Computed values

[DFT-r2SCAN] La4Rh2Zn5 (P2/m, No. 10): interband ε2 (3 eV) = 10, interband ε2 (5 eV) = 6.9
[DFT-HSE06] NaLuSe2 (R-3m): calculated band gap = 2.71 eV
[DFT-r2SCAN] Tb3Se4 (I-43d): states at the Fermi level = 0.66 per eV per atom
[DFT-r2SCAN] Zr4FeIr (I422): nearest neighbours (Zr–Fe) = 2.77 Å, nearest neighbours (Zr–Ir) = 2.77 Å
[DFT-HSE06] Li2SrThCl8 (P2/m, No. 10): calculated least direct gap = 5.53 eV, calculated band gap with spin-orbit coupling = 5.52 eV, calculated least direct gap with spin-orbit coupling = 5.52 eV
[DFT-r2SCAN] La5ScAg4 (P4/mmm, No. 123): mean Bader basin volume (La) = 26.4 Å³, mean Bader basin volume (Sc) = 29.5 Å³, mean Bader basin volume (Ag) = 30.8 Å³
[r2SCAN+rVV10] Ti2TeS3 (Pm, No. 6): absorption of a small sphere in water (400 to 700 nm) = 16 μm²/μm³, absorption of a small sphere in water (700 to 1350 nm) = 4.7 μm²/μm³
[DFT-r2SCAN] CaY4Si3O13 (P63): hole mass (along c) = 1.1 m_e
[DFT-r2SCAN] La2PdZn2 (C2/m, No. 12) (remark: metallic, and in good metals electrons carry most of the heat): bulk over shear modulus = 3.97, longitudinal sound speed = 3.38 km/s, transverse sound speed = 1.47 km/s, mean sound speed = 1.66 km/s, Debye temperature = 171 K, minimum lattice thermal conductivity = 0.42 W/(m K)
[r2SCAN shifted to the HSE06 gap] K2Al2Sb2O7 (P-3m1, No. 164): onset of direct absorption at 1 per μm = 4.77 eV, calculated onset above band gap = 0.25 eV, onset of direct absorption at 10 per μm = 4.88 eV, direct absorption at 589 nm = 0.00 per μm, efficiency of an ideal solar cell 0.5 μm thick by direct absorption = 0.0 %
[DFT-r2SCAN] CoNi2Al3 (P4/mmm, No. 123): reflectance (450 nm) = 42 %, reflectance (550 nm) = 37 %, reflectance (633 nm) = 40 %, reflectance (650 nm) = 42 %
[DFT-r2SCAN] LiScIn4S8 (R3m, No. 160): volume = 22.4 Å³ per atom